First-principles data

Ti3Ir2Zn3 intermetallic in P-62m, (10-10) face, 6.0 Å film
functional: HSE06 hybrid DFT
computed energy gap: 0.00 eV

Mg3Y2 intermetallic in P4/mmm, (110) face, 7.9 Å film
functional: HSEsol
computed energy gap: 0.00 eV

plutonium boride PuB12 in Fm-3m, (001) face, 3.7 Å film
functional: HSE06 hybrid DFT
computed energy gap: 0.00 eV

Mg3TiNi4 in P4/mmm, (110) surface, 8.4 Å film
functional: HISS
computed energy gap: 0.00 eV

CaIn3Bi2 intermetallic in C2/c, (100) face, 10.6 Å film
functional: GGA-PBEsol
computed energy gap: 0.00 eV

HfZrMoZn intermetallic in P4mm, (110) face, 4.8 Å film
functional: HSE06 hybrid DFT
computed energy gap: 0.00 eV

ZrTiSe4 in C2/m, sheet, 1 layer
functional: r²SCAN+D3(BJ)
computed energy gap: 0.18 eV

Ta2Se3 in P21/m, (110) surface, 8.9 Å film
functional: HSE06 hybrid DFT
computed energy gap: 0.54 eV